DFT results

r2SCAN+rVV10 run on a free-standing (001) film of 6 cation layers cut from polar orthorhombic (Pca21) Hf0.5Zr0.5O2, polar axis c, Hf and Zr in alternate planes, with 1 H2O taken up on each face and 1 × (H⁺ taken off on the positive face and H⁺ added on the negative face) per 26 Å² cell (remark: not checked against measurements) finished: surface energy per unit area (mean of both faces, relative to the crystal and free H2O at 0 K) = 0.86 J/m^2, energy above the monoclinic bulk (space group P21/c), with H2O referenced to the free molecule at 0 K = 276.6 meV per cation, E(parent bulk) − E(monoclinic P21/c bulk) = 39.3 meV per cation
r2SCAN on r2SCAN+rVV10 geometries run on a free-standing (110) film of 8 cation layers cut from polar orthorhombic (Pca21) HfO2, polar axis c, with 1 × (3 O replaced by 2 N) on each face per 36 Å² cell (remark: not checked against measurements) finished: surface energy per unit area (mean of both faces, relative to the crystal and free NH3 and H2O at 0 K) = 3.84 J/m^2, formation energy relative to bulk monoclinic P21/c and gas-phase NH3 and H2O at 0 K = 1153.9 meV per cation, E(parent bulk) − E(monoclinic P21/c bulk) = 61.7 meV per cation, E_sub per 2 N replacing 3 O (bare film reference, NH3 source, H2O by-product, negative if favorable) = 4.587 eV, absolute electrostatic potential energy difference between the vacuum regions on either side of the slab = 0.01 eV
r2SCAN on r2SCAN+rVV10 geometries run on unsupported 6-cation-layer ZrO2 (010) slab cleaved from the antipolar Pbca phase, Miller indices referred to a 10.1 × 5.3 × 5.1 Å cell, 2 H2O adsorbed per 51 Å² surface cell on each side (remark: the same calculation in r2SCAN+rVV10 missed its lab check) finished: surface energy per unit area (mean of both faces, relative to the crystal and free H2O at 0 K) = 0.40 J/m^2, ΔE per adsorbed H2O with respect to the clean film (negative when adsorption is favored) = -2.103 eV